Calculated properties

At the PET-OMAD-S (machine-learned potential) level, Pt₈Si₃Ge (space group #123) shows a shear modulus (Hill average) of 53.26 GPa, a Young's modulus (Hill average) of 147.4 GPa, a highest zone-centre vibration of the computed cell of 404.1 cm⁻¹, a Poisson's ratio (Hill average) of 0.384, a longitudinal speed of sound in a polycrystal of 4.295 km/s and a transverse speed of sound in a polycrystal of 1.867 km/s.
At the PET-MAD-S 1.6 (machine-learned potential) level, TiWC (space group P3m1) shows a shear modulus (Hill average) of 102.6 GPa, a Young's modulus (Hill average) of 269.6 GPa, an elastic constant C11 of 435.3 GPa, an elastic constant C12 of 134.5 GPa, an elastic constant C13 of 151.4 GPa and an elastic constant C33 of 429.6 GPa.
At the PET-MAD-S 1.6 (machine-learned potential) level, HfTiSi₄ (space group #22) shows a shear modulus (Hill average) of 94.94 GPa and a Young's modulus (Hill average) of 230.3 GPa.
According to PET-OMAD-S (machine-learned potential), KNaY₄Cu₂S₈ (space group #38) has a shear modulus (Hill average) of 30.46 GPa, a Young's modulus (Hill average) of 77.06 GPa, a highest zone-centre vibration of the computed cell of 337.2 cm⁻¹ and an energy of mixing from KY2CuS4 and NaY2CuS4 in the Cmcm structure of 1.390 meV/atom.
According to PET-OMat-S (machine-learned potential), Fe₂CoPt₃Ni₂ (space group #42) has a shear modulus (Hill average) of 80.79 GPa, a Young's modulus (Hill average) of 211.5 GPa, a highest zone-centre vibration of the computed cell of 250.2 cm⁻¹ and an energy of mixing from FePt2Ni and FeCo2Ni in the Pmm2 structure of -4.982 meV/atom.
At the MACE-MPA-0 (machine-learned potential) level, Ti2Mo5 (space group Fmmm) shows a shear modulus (Hill average) of 71.20 GPa, a Young's modulus (Hill average) of 193.3 GPa and a Poisson's ratio (Hill average) of 0.357.
At the MACE-MPA-0 (machine-learned potential) level, ScTaO4 (space group P21) shows a shear modulus (Hill average) of 93.44 GPa, a Young's modulus (Hill average) of 243.1 GPa, a highest zone-centre vibration of the computed cell of 792.4 cm⁻¹, a Poisson's ratio (Hill average) of 0.301, a longitudinal speed of sound in a polycrystal of 6.766 km/s and a transverse speed of sound in a polycrystal of 3.611 km/s.
At the SevenNet-l3i5 (machine-learned potential) level, Ru3PtO8 (space group Cmmm) shows a shear modulus (Hill average) of 86.48 GPa, a Young's modulus (Hill average) of 231.9 GPa and a Poisson's ratio (Hill average) of 0.341.